Computed values

crystal  symmetry  theory  calculated minimum direct band gap [eV]  crystallographic density Dx [g/cm3]  decomposition energy ΔEd (compound minus competing phases) [meV per atom]
orthorhombic Ga2MgN4Sn  Pmn21, orthorhombic  HSE06 hybrid DFT  2.60  5.60  20